{"compound": "CuHgTe2", "space_group": "I-42d", "system": "type: NaFeO2", "method": "the relaxation of a second structure type (r²SCAN)", "V(α-NaFeO2 type)/V(original phase) − 1 [%]": -18.0, "DFT E_g(α-NaFeO2 type) − E_g(original phase) [eV]": 0.00}